AlGa2N4Sc [P-42m], (100) in-plane biaxial strain of -2.4%; PBE0; theoretical Eg 4.60 eV
Ag2CuSbSe4 [I-42m]; r²SCAN; mass density 5.774 g/cc; average nearest-neighbour interatomic distance 2.493 Å; cell parameter a 5.750 Å; c 12.47 Å; average distance from the Se site to its 4 nearest neighbors 2.565 Å
ZrInZn2 [I-4m2]; r²SCAN; ΔEf -0.11 eV/atom
As2BaNa4 [R-3m]; HSE (remark: without LO-TO splitting); maximum zone-center phonon frequency (no LO-TO splitting) 217 1/cm
AgCu2FrSe2 [C2/m], (010) in-plane biaxial strain of +2%; GGA-PBEsol; V/N 31.6 Å^3/atom
InGa5P6 [P-4m2]; r²SCAN; mass density 4.256 g/cc; average nearest-neighbour interatomic distance 2.381 Å; cell parameter a 3.902 Å; c 16.64 Å; average distance from the P site to its 4 nearest neighbors 2.395 Å
AlPSZn [R3m]; r²SCAN; electron effective mass m* 0.37 mₑ
CaO6Rh2 [P-31m]; rev-vdW-DF2; ΔEf -1.38 eV/atom